crystal & system & functional & remark & dissociation energy D_0 [eV] \\
\hline
N$_{2}$ neutral loss (W(CO)$_{2}$(N$_{2}$)⁻ → W(CO)$_{2}$⁻, gas phase) & - & ωB97M-V//ωB97X-D3(BJ) & not checked against measurements; spin-contaminated & 1.19 \\
BCl$_{2}$(NH$_{2}$)⁺ → NH$_{2}$⁺ + BCl$_{2}$ (gas phase) & - & ωB97M-V//ωB97X-D3(BJ) & not checked against measurements & 6.39 \\
gas-phase dissociation Mo(NCMe)2⁺ → Mo(NCMe)⁺ (rearranged) + MeCN & NCMe: acetonitrile & ωB97M-V//ωB97X-D3(BJ) & not checked against measurements & 2.00 \\
gas-phase dissociation Se(OEt)2⁻ → Se(OEt) + OEt⁻ & - & ωB97M-V//ωB97X-D3(BJ) & not checked against measurements & 1.57 \\
gas-phase dissociation TiCpH3⁻ → TiCpH2 + H⁻ & - & ωB97M-V//ωB97X-D3(BJ) & not checked against measurements & 2.77 \\
removal of one neutral iodine atom from gaseous CFCl$_{2}$I⁻ to leave CFCl$_{2}$⁻ & - & ωB97M-V//ωB97X-D3(BJ) & not checked against measurements & 1.32 \\
gas-phase dissociation Fe(C4H6)(CO)3⁺ → Fe(CO)3 + 1,3-C4H6⁺ & ligand: butadiene & ωB97M-V//ωB97X-D3(BJ) & not checked against measurements; the double hybrid and the other functionals disagree & 3.82 \\
gas-phase dissociation SnH2(CF3)⁺ → SnH2⁺ (as loosely held pieces) + CF3 & - & ωB97M-V//ωB97X-D3(BJ) & not checked against measurements & 1.44 \\
gas-phase dissociation NFBr2⁻ (much stretched) → NFBr + Br⁻ & - & ωB97M-V//ωB97X-D3(BJ) & not checked against measurements & 0.23 \\
unimolecular decomposition GaFCl⁻ → Cl⁻ + GaF in vacuum & - & ωB97M-V//ωB97X-D3(BJ) & not checked against measurements & 1.25 \\
the gas-phase dissociation Ir(PH3)⁻ → Ir⁻ + PH3 & - & ωB97M-V//ωB97X-D3(BJ) & not checked against measurements; a ground state's spin is unsure & 1.07 \\
gas-phase dissociation InH(NEt2)⁻ → InH⁻ + NEt2 & - & ωB97M-V//ωB97X-D3(BJ) & not checked against measurements & 2.44 \\
unimolecular decomposition HfClBr$_{2}$⁻ → Br⁻ + HfClBr in vacuum & - & ωB97M-V//ωB97X-D3(BJ) & not checked against measurements; spin-contaminated & 2.41 \\
the gas-phase dissociation Si(OEt)3⁺ → Si(OEt)2⁺ + OEt & - & ωB97M-V//ωB97X-D3(BJ) & not checked against measurements; a structure keeps a stray imaginary mode & 5.29 \\
gas-phase dissociation MoCpCl(CO)2⁺ → MoCpCl(CO) + CO⁺ & - & ωB97M-V//ωB97X-D3(BJ) & not checked against measurements & 8.57 \\
V(CF$_{3}$)Cl$_{3}$⁺ → CF$_{3}$⁺ + VCl$_{3}$ (gas phase) & - & ωB97M-V//ωB97X-D3(BJ) & not checked against measurements & 0.86 \\
the gas-phase dissociation HfCl4(SMe2)⁻ → HfCl4⁻ + Me2S & - & ωB97M-V//ωB97X-D3(BJ) & not checked against measurements & 0.48 \\
unimolecular decomposition SO$_{2}$H$_{2}$⁻ → H⁻ + HSO$_{2}$ in vacuum & - & ωB97M-V//ωB97X-D3(BJ) & not checked against measurements; the ion is at best metastable; a dipole-bound anion wouldn't show in this basis & 2.08 \\
the gas-phase dissociation InF3(PMe3)⁺ (in loosely held pieces) → InF2(PMe3)⁺ + F & - & ωB97M-V//ωB97X-D3(BJ) & not checked against measurements & 2.45 \\
gas-phase dissociation Pt(CO)2(CNMe)⁺ → Pt(CO)2 + CNMe⁺ & CNMe: methyl isocyanide & ωB97M-V//ωB97X-D3(BJ) & not checked against measurements & 5.25 \\
gas-phase dissociation Zn(allyl)2⁺ → Zn(allyl) + allyl⁺ & - & ωB97M-V//ωB97X-D3(BJ) & not checked against measurements & 2.70 \\
the gas-phase dissociation SnBr4⁺ → SnBr3⁺ + Br & - & ωB97M-V//ωB97X-D3(BJ) & not checked against measurements & 0.87 \\
gas-phase dissociation Rh(allyl)(CO)3⁺ → Rh(allyl)(CO)2⁺ + CO & - & ωB97M-V//ωB97X-D3(BJ) & not checked against measurements; far from the other functionals & 0.72 \\
the gas-phase dissociation Co(SiH3)(CO)3⁻ → Co(SiH3)(CO)2⁻ + CO & - & ωB97M-V//ωB97X-D3(BJ) & not checked against measurements; the double hybrid and the other functionals disagree & 1.46 \\
unimolecular decomposition BiH$_{3}$⁻ → H⁻ + BiH$_{2}$ in vacuum & - & ωB97M-V//ωB97X-D3(BJ) & not checked against measurements; the ion is at best metastable & 1.33 \\
unimolecular decomposition GaH(NH$_{2}$)⁻ → H⁻ + Ga(NH$_{2}$) in vacuum & - & ωB97M-V//ωB97X-D3(BJ) & not checked against measurements & 1.70 \\
gas-phase dissociation CH2=C=CH2⁺ → CH2C≡CH + H⁺ & parent molecule: allene & ωB97M-V//ωB97X-D3(BJ) & not checked against measurements & 7.89 \\
Te(SiH$_{3}$)$_{2}$⁻(g) → Te(SiH$_{3}$)(g) + SiH$_{3}$⁻(g) & - & ωB97M-V//ωB97X-D3(BJ) & not checked against measurements & 1.48 \\
gas-phase dissociation MoMe2⁺ → MoMe + CH3⁺ & - & ωB97M-V//ωB97X-D3(BJ) & not checked against measurements & 4.78 \\
gas-phase dissociation IrMe⁻ → Ir + CH3⁻ & - & ωB97M-V//ωB97X-D3(BJ) & not checked against measurements & 3.77 \\
gas-phase dissociation AlMeF2⁻ → AlF2⁻ + CH3 & - & ωB97M-V//ωB97X-D3(BJ) & not checked against measurements & 1.93 \\
gas-phase dissociation Y(iPr-fmd)⁺ → Y⁺ + iPr-fmd & iPr-fmd: N,N'-diisopropylformamidinato & ωB97M-V//ωB97X-D3(BJ) & not checked against measurements; a ground state's spin is unsure; spin-contaminated & 5.75 \\